Computed values

| crystal | system | method | remark | C_Q(¹¹⁵In) [MHz] |
|---|---|---|---|---|
| amorphous InGaZnO4 (cooled at 3 K/ps) | In atom (bonded to 5 O; 2.62 Å from the defect) at interstitial H (charge -1; as a hydroxyl; nearest metals Ga at 2.5 Å, Zn at 2.5 Å, In at 2.6 Å, In at 2.6 Å and Zn at 3.3 Å) | HSE06 on r2SCAN geometries | such values missed their lab check, which had only other elements; a learned potential made the glass; it may ionize in a larger cell; metals trap two of the electrons, and in HSE06 such forms are almost never as stable as charge +1 | -259 |